Calculated properties

trigonal Fe₅Ge [P3̄m1, #164], -0.5% equibiaxial strain in (112̄0) by PET-OMat-S (machine-learned potential) → E_strained − E_unstrained 0.532 meV atom⁻¹, ⟨σ_∥⟩ (tension positive) -1.474 GPa
trigonal Hf₂TaS₅Te [P3m1, #156] by r²SCAN → electronic density of states near the Fermi level (within about 0.2 eV) 0.344 states/eV per atom
MoRu3Co2 [P-6m2] by PBEsol+SOC → electronic density of states near the Fermi level (within about 0.2 eV) 1.098 states/eV per atom, max. atomic spin moment m_s 1.037 Bohr magnetons, maximum absolute local orbital moment 0.058 Bohr magnetons
monoclinic KRb₂Ag₃O₆ [C2/m, #12], C2/m configuration, 33% heteroatomic pairs by MACE-MPA-0 (machine-learned potential) → heat of formation -0.8 eV/atom